Simulation summary

CH3CH2I* on W(110) / detailed balance with unit sticking on r2SCAN+rVV10//rev-vdW-DF2 (remark: the same calculation in rev-vdW-DF2 missed its lab check on binding energies) / log₁₀ of the desorption rate coefficient in s⁻¹ at 200 °C 0.1 / log₁₀ of the desorption rate coefficient in s⁻¹ at 300 °C 2.8 / log₁₀ of the desorption rate coefficient in s⁻¹ at 400 °C 4.7
gaseous GeEt / ωB97M-V//PBE0-D3(BJ) / spin multiplicity of the lowest-energy spin state 2
reconstructed bare β-Ga2O3(010) after substitution of Cl for O (5.1 O sites per nm², 2 Cl per site), 1.37 nm² surface cell / RPBE//r2SCAN+rVV10 (remark: a rebuilt layer, which a real surface needn't reach) / ΔE_vac vs. the unmodified surface (referenced to the potential deep in the slab) 0.26 eV
O vacancy plus added NH near the interface between amorphous HfO2 and the amorphous In2O3 beneath it, 0.6 Å deep in a-In2O3, measured from interface 1 / HSE (remark: one site in one model; the glass itself may hold the carrier; includes a wider rearrangement of the stack; this method missed its lab check) / ε(+2/0) − E_VBM, a-In2O3 1.74 eV
ZnGaInO4 (P2/m), Zn antisite on the Ga site next to a vacant O site (Zn_Ga–Va_O), row-ordered Ga/Zn, charge state -1, at the O site coordinated by 2 Ga (1.88–2.15 Å) and 2 Zn (1.97 Å) / r²SCAN / average partial charge from Bader analysis of 2 oxygen atoms 3.2 Å away from the defect center -1.30 e / average partial charge from Bader analysis of 4 oxygen atoms 3.3 Å away from the defect center -1.29 e / average partial charge from Bader analysis of 2 gallium atoms 3.4 Å away from the defect center 1.91 e / average partial charge from Bader analysis of 2 zinc atoms 3.5 Å away from the defect center 1.34 e / average partial charge from Bader analysis of 2 oxygen atoms 4.0 Å away from the defect center -1.31 e / Bader atomic charge at a single O site (distance to defect centre: 4.1 Å) -1.30 e
Cu–Ir pair (neutral atoms, isolated), lowest potential curve found, separated-atom asymptote set to zero / scalar-relativistic Hartree-Fock (remark: not checked against measurements) / E_int at R = 0.8 Å 435.3 eV / E_int at R = 0.9 Å 259.1 eV
α-quartz SiO2 / optB88-vdW//rev-vdW-DF2 (remark: not checked against measurements) / Gibbs energy of formation, harmonic approximation, 200 °C, O2 pressure 1 bar, from solid Si -2.632 eV/atom / Gibbs energy of formation, harmonic approximation, 300 °C, O2 pressure 1 bar, from solid Si -2.570 eV/atom / Gibbs energy of formation, harmonic approximation, 400 °C, O2 pressure 1 bar, from solid Si -2.507 eV/atom
2H-MoSe2 (P6_3/mmc), Br atom occupying a Se lattice site (Br_Se) / DD-RSH-CAM (remark: this method missed its lab check) / trap level Et − Ev (+1/0) 0.89 eV / trap depth Ec − Et (+1/0) 0.49 eV
bare C54-TiSi2(001), MoO2Cl2 adsorbed on a full inhibitor layer of pyridine (bound by pyridine → C5H4N* + H*; 3.8 per nm²), less one molecule per cell,, 1.57 nm² cell / transition-state theory on r2SCAN+rVV10 (remark: not checked against measurements; the slab has a lower form; with estimated vibrations) / Arrhenius desorption activation energy of the intact molecule at 400 °C 1.62 eV / log10 of the attempt frequency for molecular desorption in s⁻¹ at 400 °C 17.9 / log10 of the rate coefficient for molecular desorption in s⁻¹ at 250 °C 2.2 / log10 of the rate coefficient for molecular desorption in s⁻¹ at 400 °C 5.7 / log10 of the rate coefficient for molecular desorption in s⁻¹ at 550 °C 7.9
CF3 on fluorinated α-Al2O3(0001) with 15.3 bridging F/nm², intact molecule, surface coverage 0.73 nm^-2 / HSE06-D3//r2SCAN+rVV10 (remark: not checked against measurements) / adsorbate binding energy Eb (more negative = stronger binding) -0.15 eV
wurtzite AlN (P63mc), La on Al's site / HSE / 300 K emission peak width (FWHM) for capture of a CBM electron by the +1 charge state 0.60 eV
Cu (Fm-3m), cleavage along a (111) plane doped with Sc at Cu sites, Sc areal density 4.52 nm⁻², i.e. 1 per 4 in-plane primitive cells, uncharged cell, interlayer spacing 2.06 Å at the cut / r²SCAN (remark: not checked against measurements) / relaxed W_sep (total for the two surfaces) 2.48 J m⁻²
(111)-oriented silicon in which every top surface atom carries one H atom, etch step (*Si)SiH(OH)2 + HCl(g) → *SiH + SiHCl(OH)2(g) (HCl breaking the last Si-Si back bond), 1.15 nm² surface cell / HSE06-D3(BJ)//r2SCAN+rVV10 with a ωB97M-V cluster correction (remark: not checked against measurements) / E_ads = E(surface + reactant) − E(surface) − E(reactant) -0.27 eV / energy of reaction for infinitely separated reactants and products -0.84 eV / E(adsorbed products) − E(separated reactants) -1.13 eV / desorption energy of the gas-phase product 0.29 eV
gas-phase reaction BHCl2 → BCl2 + H / r2SCAN-D4//PBE0-D3(BJ) (remark: not checked against measurements) / bond dissociation enthalpy (BDE) at 298 K 414.4 kJ/mol
p(2×2)-O/Ir(111) (0.25 ML, fcc hollow), N atom (bonded to 2 C and Ti, and to Ir of the surface; one of 2 alike) of intact adsorbed Ti(NMe2)4, coverage 0.98 × 10¹⁴ cm⁻² / RPBE ΔSCF on r2SCAN+rVV10 geometries (remark: not checked against measurements; partly dissociated, with a bond stretched by over 18%) / Fermi-referenced N 1s BE plus the adsorbate-free surface's work function, minus the 1s BE of nitrogen bonded to 2 C and Ti in gas-phase TDMAT 0.48 eV
wurtzite GaN (P6_3mc), S atom occupying a N lattice site (S_N), q = +1, defect density 1×10²⁰ cm⁻³, without phonon-carrier scattering, orientational average / HSE06 (partly with r2SCAN force constants) + T-matrix and Boltzmann transport (remark: the same calculation in r2SCAN missed its lab check on dopants that give free carriers; the defect's scattering is probably a little low) / loss of lattice thermal conductivity (LTC) at room temperature 32 % / increase in thermal resistivity at room temperature 2.0 m K/kW